DFT results

We ran r2SCAN + spin-orbit coupling on hexagonal rubidium arsenide (space group P6_3/mmc, No. 194) (remark: The undoped crystal's own electrons and holes change the coefficient by 10 μV/K or more up to 10¹⁹ per cm³ at 300 K, up to 10²⁰ at 600 K and up to 10²¹ at 900 K, and the second set's often at heavier doping and lower temperature too. Those values, of which some even have their sign reversed, hang on the gap, and on giving electrons and holes the same relaxation time. r2SCAN usually makes a gap too narrow. HSE06 gives these bands a gap of 0.39 eV) and found that its a-axis electrical conductivity per relaxation time σ/τ of the undoped material at 300 K is 0.077 ×10¹⁸ per Ω m s, its a-axis electrical conductivity per relaxation time σ/τ of the undoped material at 600 K is 1.2 ×10¹⁸ per Ω m s, its a-axis electrical conductivity per relaxation time σ/τ of the undoped material at 900 K is 3.2 ×10¹⁸ per Ω m s, its c-axis electrical conductivity per relaxation time σ/τ of the undoped material at 300 K is 0.11 ×10¹⁸ per Ω m s, its c-axis electrical conductivity per relaxation time σ/τ of the undoped material at 600 K is 1.6 ×10¹⁸ per Ω m s and its c-axis electrical conductivity per relaxation time σ/τ of the undoped material at 900 K is 4.3 ×10¹⁸ per Ω m s.
We ran r2SCAN + spin-orbit coupling on Ag4Bi3InS8 (space group R-3m) (remark: The undoped crystal's own electrons and holes change the coefficient by 10 μV/K or more up to 10²⁰ per cm³ at 300 K, up to 10²¹ at 600 K and up to 10²¹ at 900 K, and the second set's often at heavier doping and lower temperature too. Those values hang on the overlap, and on giving electrons and holes the same relaxation time. r2SCAN can close a real gap. HSE06 gives these bands a gap of 0.06 eV) and found that its a-axis electrical conductivity per relaxation time σ/τ of the undoped material at 300 K is 14 ×10¹⁸ per Ω m s, its a-axis electrical conductivity per relaxation time σ/τ of the undoped material at 600 K is 16 ×10¹⁸ per Ω m s, its a-axis electrical conductivity per relaxation time σ/τ of the undoped material at 900 K is 20 ×10¹⁸ per Ω m s, its c-axis electrical conductivity per relaxation time σ/τ of the undoped material at 300 K is 11 ×10¹⁸ per Ω m s, its c-axis electrical conductivity per relaxation time σ/τ of the undoped material at 600 K is 13 ×10¹⁸ per Ω m s and its c-axis electrical conductivity per relaxation time σ/τ of the undoped material at 900 K is 17 ×10¹⁸ per Ω m s.
We ran r2SCAN + spin-orbit coupling on tetragonal copper hafnium telluride Cu4HfTe4 (space group I-42m, No. 121) (remark: The undoped crystal's own electrons and holes change the coefficient by 10 μV/K or more up to 10¹⁸ per cm³ at 900 K, and the second set's often at heavier doping and lower temperature too. Those values hang on the gap, and on giving electrons and holes the same relaxation time. r2SCAN usually makes a gap too narrow. HSE06 gives these bands a gap of 1.88 eV) and found that its undoped electrical conductivity over relaxation time at 900 K is 0.0033 ×10¹⁸ per Ω m s.
When chalcopyrite magnesium silicon arsenide is calculated with HSE06 + spin-orbit coupling, the a-axis electrical conductivity per relaxation time σ/τ of the undoped material at 900 K is 6.6e-05 ×10¹⁸ per Ω m s and the c-axis electrical conductivity per relaxation time σ/τ of the undoped material at 900 K is 6.7e-05 ×10¹⁸ per Ω m s.